DFT-r2SCAN gives MoLiCsO$_4$ (space group No. 216) an energy of formation of -2.32 eV/atom.